Computed values

A neutral In-on-P antisite in InGaPSb (I212121) (32-atom cell) was studied in OFR2, where its calculated HOMO-LUMO gap equals 0.000 eV. A substitutional vanadium impurity at the Se site (site 2 of 2) in gamma-GaSe (sublattice concentration 1/14) was studied in HSE, where its calculated HOMO-LUMO gap equals 0.881 eV, its total magnetization of the cell equals 5 Bohr magnetons and its maximum local spin moment equals 3.266 Bohr magnetons. Within vdW-DF3-opt2, stannite Cu2CdSnS4 (I-42m) is found to have a calculated HOMO-LUMO gap of 0.036 eV. Within r²SCAN+SOC, the neutral Cu interstitial (Cu_i) in ScGeSbTe4 (Cm) (42-atom supercell) is found to have a calculated HOMO-LUMO gap of 0.000 eV.